DFT results

We ran GGA-PBEsol on neutral hydrogen in an interstitial position in NbPt₆Sn intermetallic (No. 123) (32-atom simulation cell) and found that its density of states within about 0.4 eV of the Fermi energy is 0.604 states/eV per atom. When Ru₃Ge (ruthenium germanide) (No. 194) is calculated with HISS, the atomic volume is 13 Å³/atom. We ran SCAN0 on a nickel-on-copper substitution in YCuOSe (No. 129) (on 1 of 8 sublattice sites) and found that its total magnetic moment per cell is 1 μ_B and its largest single-site spin moment (m_max) is 0.909 μ_B. When a neutral selenium-site vacancy (site 1 of 4) in SnPtSe₄ (tin platinum selenide) (No. 164) (48-atom cell, μ_i = μ_i(pure element)) is calculated with r2SCAN+D3(BJ)-ATM (remark: doubtful: it includes the strain energy of another functional's geometry), the formation energy is 2.1 eV.